First-principles data

We ran r2SCAN ΔSCF on r2SCAN+rVV10 geometries on a C atom (bonded to 3 H and N; one of 4 alike) of intact adsorbed Hf(NEtMe)4 on bare monoclinic ZrO2(-111) (coverage 0.75 per nm²) (remark: not checked against measurements) and found that its core-level C 1s binding-energy shift (relative to C bonded to 3 H and N in gaseous Hf(NEtMe)4, a mean over 4 such atoms) is -0.81 eV, its initial-state part of the C 1s shift (relative to C bonded to 3 H and N in gaseous Hf(NEtMe)4, a mean over 4 such atoms) is 0.39 eV and its final-state (screening) part of the C 1s shift (relative to C bonded to 3 H and N in gaseous Hf(NEtMe)4, a mean over 4 such atoms) is -1.20 eV.
When a C atom (bonded to 3 H and N; one of 8 alike) of intact adsorbed Zr(NMe2)4 on hydroxylated monoclinic HfO<sub>2</sub>(-111) surface (2.3 terminal OH/nm², 2.3 bridging OH/nm²) (adsorption density 0.76 nm⁻²) is calculated with HSE06 ΔSCF on r2SCAN+rVV10 geometries (remark: not checked against measurements; at best metastable, as a reacted form is lower), the core-level C 1s binding-energy shift (relative to C bonded to 3 H and N in gaseous Zr(NMe2)4, a mean over 8 such atoms) is -0.80 eV.
When a C atom (in C12H31GaN3; bonded to 3 H and C; C-C 1.53 Å; one of 5 alike) of reacted Ga(NEt2)3 (turned into C12H31GaN3 (with H from the slab, on O)) on low-cristobalite SiO<sub>2</sub> (101) facet terminated by single silanols at 4.9/nm² (adsorption density 0.61 nm⁻²) is calculated with HSE06 ΔSCF on r2SCAN+rVV10 geometries (remark: not checked against measurements; other products may be lower), the core-level C 1s binding-energy shift (relative to C bonded to 3 H and C in gaseous Ga(NEt2)3) is 0.25 eV.
When a C atom (in C8H8O2Ru; bonded to H, 2 C and Ru; C-C 1.41 to 1.45 Å, C-Ru 2.19 Å; one of 2 alike) of the adsorbed product of the step Ru(chd)(CO)3 → Ru(chd)(CO)2* + CO (chd = 1,3-cyclohexadiene) on hydroxylated α-Al<sub>2</sub>O<sub>3</sub>(0001) termination with 15.3 μ-OH/nm² (adsorption density 0.73 nm⁻²) is calculated with r2SCAN ΔSCF on r2SCAN+rVV10 geometries (remark: not checked against measurements; the product may have lower forms), the core-level C 1s binding-energy shift (relative to C bonded to H, 2 C and Ru in gaseous Ru(chd)(CO)3, C-C 1.43 to 1.51 Å, C-Ru 2.22 Å) is -0.85 eV, the initial-state part of the C 1s shift (relative to C bonded to H, 2 C and Ru in gaseous Ru(chd)(CO)3, C-C 1.43 to 1.51 Å, C-Ru 2.22 Å) is -0.28 eV and the final-state (screening) part of the C 1s shift (relative to C bonded to H, 2 C and Ru in gaseous Ru(chd)(CO)3, C-C 1.43 to 1.51 Å, C-Ru 2.22 Å) is -0.57 eV.
When a C atom (in C5H13O2Si; bonded to 3 H and O; 3.2 Å above the adsorbate-free surface's top heavy atom) of the adsorbed product of the step N-H* + Si(nPr)(OMe)3 → N-Si(nPr)(OMe)2* + MeOH on NH<sub>2</sub>/NH-terminated β-Si<sub>3</sub>N<sub>4</sub>(0001) with 6.0 NH<sub>2</sub> nm⁻² and 6.0 NH nm⁻² (adsorption density 0.67 nm⁻²) is calculated with PBEsol ΔSCF on r2SCAN+rVV10 geometries (remark: not checked against measurements; the product may have lower forms), the core-level C 1s binding-energy shift (relative to C bonded to 3 H and O in gaseous Si(nPr)(OMe)3, a mean over 3 such atoms) is -1.01 eV.
When a C atom (bonded to 2 H and 2 C; one of 2 alike) of intact adsorbed Ru(EtCp)2 on pristine Rh(111) (adsorption density 1.01 nm⁻²) is calculated with PBEsol ΔSCF on r2SCAN+rVV10 geometries (remark: not checked against measurements; partly dissociated, with a bond stretched by over 18%), the core-level C 1s binding-energy shift (relative to C bonded to 2 H and 2 C in gaseous Ru(EtCp)2, after adding the adsorbate-free surface's work function) is -0.43 eV.
We ran RPBE ΔSCF on r2SCAN+rVV10 geometries on a C atom (in CH2O; bonded to 2 H and O, and to 2 Ta of the surface) of the adsorbed product of the step OMe* → H2C=O* + H* (earlier: OMe is adsorbed alone) on bare Ta(110) (coverage 0.81 per nm²) (remark: not checked against measurements; the product may have lower forms) and found that its core-level C 1s binding-energy shift (relative to C bonded to 3 H and O in gaseous MeOH, after adding the adsorbate-free surface's work function) is -2.50 eV.
When a complex of fluorine at an interstitial site and aluminum incorporated on the silicon sublattice in 4H-SiC (4H polytype, charge 0, on the Si site with 4 C at 1.88 to 1.89 Å, atom: C with 1 F at 1.46 Å and 3 Si at 1.86 to 1.88 Å, 1.5 Å from the defect) is calculated with HSE06 ΔSCF on r2SCAN geometries (remark: such values missed their lab check), the core-level C 1s binding-energy shift (relative to the same site in the perfect crystal) is 2.22 eV and the core-level C 1s binding-energy shift (relative to the mean over C's sites in the perfect crystal) is 2.24 eV.
When a C atom (bonded to 1 H at 1.09 Å and 3 Si at 1.79 to 1.84 Å; bonded to the added H; 1.0 Å into the 4H-SiC from the interface) at N on C's site with added H (charge 0; 2.1 Å into the 4H-SiC from the interface) in a stack of 4H-SiC(11-20)/SiO<sub>2</sub> interface structure is calculated with HSE06 ΔSCF (remark: atoms' shifts narrowly missed their lab check; one small model of the interface), the core-level C 1s binding-energy shift (relative to the same atom without the defect) is -1.67 eV.
When a C atom (in C6H18N3Zr; bonded to 3 H and N; one of 6 alike) of the adsorbed product of the step O-H* + Zr(NMe2)4 → O-Zr(NMe2)3* + HNMe2 on hydroxylated w-ZnO(10-10), 3.0 OH_t + 3.0 OH_b + 3.0 H<sub>2</sub>O per nm² (adsorption density 0.75 nm⁻²) is calculated with PBEsol ΔSCF on r2SCAN+rVV10 geometries (remark: not checked against measurements; the product may have lower forms), the core-level C 1s binding-energy shift (relative to C bonded to 3 H and N in gaseous Zr(NMe2)4, a mean over 8 such atoms) is -0.99 eV.
We ran PBEsol ΔSCF on r2SCAN+rVV10 geometries on a C atom (in C5H7O2, which has no bond to the surface; bonded to 3 H and C; one of 2 alike) of reacted acetylacetone (enol) (split into C5H7O2 (with no bond to the surface) and H (on O)) on hydroxylated MgO(111), with 13.1 bridging OH per nm² (coverage 1.09 per nm²) (remark: not checked against measurements; other products may be lower) and found that its core-level C 1s binding-energy shift (relative to C bonded to 3 H and C in gaseous Hacac, a mean over 2 such atoms) is -2.41 eV.
We ran RPBE ΔSCF on r2SCAN+rVV10 geometries on a C atom (in C8H23N4Ti; bonded to 3 H and N; one of 6 alike) of reacted Ti(NMe2)4 (split into C8H23N4Ti (on W) and H (on W)) on pristine W(110) (adsorption density 0.88 nm⁻²) (remark: not checked against measurements; other products may be lower; the hole is probably overscreened in this small cell; a charge-transfer final state, so the main line may lie higher) and found that its core-level C 1s binding-energy shift (relative to C bonded to 3 H and N in gaseous Ti(NMe2)4, a mean over 8 such atoms, after adding the adsorbate-free surface's work function) is 0.31 eV.
We ran r2SCAN ΔSCF on r2SCAN+rVV10 geometries on a C atom (bonded to H and 2 C; one of 3 alike) of intact adsorbed pyridine on fluorinated anatase TiO<sub>2</sub> (101), terminal F density 5.2 nm⁻², bridging F density 5.2 nm⁻² (adsorption density 0.86 nm⁻²) (remark: not checked against measurements) and found that its core-level C 1s binding-energy shift (relative to C bonded to H and 2 C in gaseous pyridine, a mean over 3 such atoms) is 0.71 eV, its initial-state part of the C 1s shift (relative to C bonded to H and 2 C in gaseous pyridine, a mean over 3 such atoms) is 1.91 eV and its final-state (screening) part of the C 1s shift (relative to C bonded to H and 2 C in gaseous pyridine, a mean over 3 such atoms) is -1.20 eV.
We ran PBEsol ΔSCF on r2SCAN+rVV10 geometries on a C atom (bonded to N and 3 C; one of 2 alike) of intact adsorbed W(NtBu)2(NMe2)2 on bare Cu(111) (coverage 0.67 per nm²) (remark: not checked against measurements) and found that its core-level C 1s binding-energy shift (relative to C bonded to N and 3 C in gaseous W(NtBu)2(NMe2)2, after adding the adsorbate-free surface's work function) is 0.09 eV.